[r²SCAN on r²SCAN+rVV10 geometries] bare wurtzite ZnO(10-10), C atom (bonded to 3 H and C) of intact adsorbed EtOH, coverage 0.75 per nm²: ground-state q_Bader(C) = -0.03 e, QTAIM charge of C in the presence of the core hole, including the hole's charge = -1.12 e, screening electrons gained by the adsorbate with the core hole (Bader count, which overstates charge transfer) = 0.13